Computed values

Ti4AlBi (C2/m, monoclinic) / PET-OMAD-S (machine-learned potential) / atomic volume 18 Å³/atom